formula; symmetry; system; method; remark; result; experimental value
alpha-titanium; P63/mmc; substitutional Au impurity (Au(Ti)), site fraction 1/36; PET-OMat-S (machine-learned potential); -; substitution energy -0.81 eV; -
ScAgZn2 (110); Fm-3m; 18.0 Å thick film; PET-OMat-S (machine-learned potential); -; surface energy 1.08 J/m²; -
Sr2CaNbO6; P21/c; neutral Nb vacancy defect (Vac(Nb)), 40-site supercell; HSE; -; density of states within about 0.4 eV of the Fermi level 0.103 states/eV per atom; -
TiCu2Ni3; Imm2; -; DFT-LDA; -; calculated band gap 0.00 eV; -
Ti2PdZn; F-43m; -; r²SCAN; -; lattice constant a 6.262 Å; -
ordered GaP0.75As0.25; R3m; -; DFT-LDA; -; "calculated widest gap near the Fermi level 1.050 eV; calculated gap between filled and empty levels 1.050 eV"; GaP0.75As0.25 (alloy, F-43m): band gap 2.12 eV (300 K, indirect, single-crystal epitaxial film, optical measurement)
ordered Hf0.5Ti0.5Mn2; F-43m; -; r²SCAN; doubtful; "density of states within about 0.4 eV of the Fermi level 0.803 states/eV per atom; spin polarisation near the Fermi level 45.71 %; largest spin moment on one atom 1.732 μB"; -
UMn4P2; P42/mnm; -; MACE-MPA-0 (machine-learned potential); -; volume 12.8 Å³ per atom; -
Ga5PAs2Sb2 (010); Cm; 6.1 Å thick film; HISS; -; electron affinity 4.63 eV; -
LiCu2Si; Fm-3m; (110) surface, 8.0 Å film; HSE12s; -; calculated band gap 0.00 eV; -
Sc2Pd2Pb; P4/mbm; -; r²SCAN; -; energy of formation -0.84 eV per atom; -
MgScNiCu; F-43m; Hf replacing Sc (Hf(Sc)), site fraction 1/8; SG4; -; substitution energy 0.01 eV; -
Ta2Pt2SiGe; Pm; -; SOGGA; -; volume 15.4 Å³ per atom; -
GaAlSbAs; P1; -; GGA-PBEsol; -; "onset of strong absorption (10 per μm) 1.714 eV; reflectance at 589 nm 41.23 %; refractive index at 589 nm 4.331; extinction coefficient at 589 nm 1.030; refractive index at 193 nm 0.849; extinction coefficient at 193 nm 2.389"; -
Ta5CN4; P-6m2; B substituting for N (site 2 of 2), 1 in 16; rev-vdW-DF2; -; density of states within about 0.4 eV of the Fermi level 0.399 states/eV per atom; -
AgSn2Bi; P21/m; Sb replacing Sn (Sb(Sn)), site fraction 1/12; r²SCAN; -; density of states within about 0.4 eV of the Fermi level 0.429 states/eV per atom; -
SrRh6SiAs3; P-6m2; neutral As self-interstitial (As(i)), 33-atom supercell, referenced to the pure elements; GGA-PBEsol; -; defect formation energy 4.39 eV; -
YCo3Cu2; P6/mmm; Ir replacing Co (Ir(Co)), site fraction 1/18; r²SCAN; -; "lattice constant a 4.869 Å; lattice constant c 4.135 Å; mean distance from the doped site to its 8 nearest neighbours 2.536 Å; change in volume per atom 1.050 %"; -
barium manganite; R3m; neutral Mn vacancy defect (Vac(Mn)) (site 3 of 3), 30-atom supercell, referenced to the pure elements; optPBE-vdW; doubtful: it includes the strain energy of another functional's geometry; defect formation energy 5.98 eV; -
V2GaC (11-20); R3m; 7.2 Å thick film; GGA-PBEsol; -; work function 3.72 eV; -
CuIrGeS4; Imma; Al replacing Ge (Al(Ge)), site fraction 1/4; HSE; -; substitution energy -1.18 eV; -
La6Ir2PtNi; R3; neutral Ir vacancy defect (Vac(Ir)) (next to 6 La and 1 Ni), 30-site supercell; GGA-PBEsol; -; density of states within about 0.4 eV of the Fermi level 0.879 states/eV per atom; -
Rh8Pt (100); I4/mmm; 8.1 Å thick film; r²SCAN; -; "mean distance to the nearest neighbour 2.580 Å; distance between the film's outermost nuclei 6.483 Å; shortest distance between two atoms 2.531 Å"; -
InAsF6; R-3; (11-20) surface, 3.8 Å film; r²SCAN; -; calculated smallest direct gap 4.824 eV; -